First-principles data

formula	symmetry	theory	result
TaIr3	P63/mmc	hybrid DFT (HSE06)	calculated band gap 0.00 eV
Sr2Au	Fm-3m	DFT (r2SCAN)	density 5.560 g/cm³; mean distance to the nearest neighbour 3.305 Å; lattice constant a 7.633 Å; mean distance from Au to its 8 nearest neighbours 3.305 Å
ZnRu2V	No. 123	DFT (PBEsol)	volume 13.1 Å³ per atom
TlAuSc2	No. 123	DFT (PBEsol)	volume 20.7 Å³ per atom